With HSE06 hybrid DFT, we obtain for the (11-20) surface of PtNi3 (R-3m) (5.2 Å film) a magnetization M of 0.8 μB per atom. Calculations on a neutral cerium-site vacancy (V_Ce) (20-fold site) in CeNiB4 (I4/mmm) (supercell size: 24 atoms, reference: pure elements) with N12 (remark: doubtful: it includes the strain energy of another functional's geometry) yield an E_form of 6.7 eV. Calculations on the Ti3W2Zn (110) surface (P4/mmm) (thickness t = 4.5 Å) with HSE06 hybrid DFT (remark: doubtful: it includes the strain energy of another functional's geometry) yield a surface energy σ of 2.5 J/m^2. With HSE06 hybrid DFT, we obtain for In2Al3P3As2 (Imm2) a V/N of 23 Å3/atom.